With DFT (r2SCAN), we obtain for Hg3Zn2CdSe3Te3 in Cm a crystallographic density Dx of 6.744 g/cm^3, an average nearest-neighbor distance of 2.590 Å, a unit cell dimension a of 7.633 Å, a b lattice parameter of 13.23 Å, a c-axis length of 7.580 Å and a β (conventional cell) of 109.6 deg.
With GFN1-xTB (tight binding), we obtain for SnPt3S4Se4 in P3m1 (at 0.5 GPa) a calculated electronic band gap of 0.0 eV.
Calculations on NbRu5Al4 in P4/mmm with DFT-LDA yield an electronic DOS in a window of about ±0.2 eV centered on the Fermi energy of 0.625 states/eV per atom.
Calculations on Mn2FePd6 in Fmmm (applied [100]–[010] shear of +4.5%) with DFT (r2SCAN) (remark: not the ground state) yield an electronic DOS in a window of about ±0.2 eV centered on the Fermi energy of 0.480 states/eV per atom, a degree of spin polarisation around EF of -47.61 % and a maximum atom-resolved spin moment of 4.002 μ_B.
With vdW-DF3-opt2, we obtain for CaMg2Au2 in I4/mmm an electronic DOS in a window of about ±0.2 eV centered on the Fermi energy of 0.454 states/eV per atom.
Calculations on Hf2TiCrN4 in Pmm2 ((100)-plane biaxial strain: -1.6%) with DFT (PBEsol) yield a unit cell dimension a of 3.117 Å, a b lattice parameter of 4.324 Å, a c-axis length of 5.980 Å, a crystallographic density Dx of 10.57 g/cm^3, an average nearest-neighbor distance of 2.117 Å and a shortest bond length from N to its first coordination sphere of 2.063 Å.
Calculations on Ti3In in I4/mmm with LDA (VWN) yield an electronic DOS in a window of about ±0.2 eV centered on the Fermi energy of 1.010 states/eV per atom and a mean Fermi velocity ⟨vF⟩ of 2.380 10⁵ m/s.
Calculations on ZrGa12 in Fm-3m with SevenNet-0 (machine-learned potential) yield an elastic stiffness c11 of 35.07 GPa, an elastic stiffness c12 of 58.69 GPa and an elastic stiffness c44 of 15.72 GPa.